DFT results

According to DFT (r2SCAN), a Ga atom (neighbours O at 1.80, 1.81, 1.87 and 1.91 Å; nearest metal Zn at 2.81 Å; 4.84 Å from the defect) at an O vacancy holding one H (charge 0; as H on metal; the missing O was bonded to 1 In, 1 Ga and 1 Zn; nearest metals Zn at 2.1 Å, Ga at 2.2 Å, In at 2.3 Å, Zn at 2.8 Å and In at 3.0 Å) in amorphous InGaZnO4 of low density (5.24 g/cm³) (remark: a learned potential made the glass; this form is never the stable one in HSE06) has a s-projected atomic spin population (PAW sphere) of 0.003 electrons, an on-site p spin magnetisation within the PAW radius of 0.004 electrons and a d-projected spin population within the atomic PAW sphere of 0.001 electrons.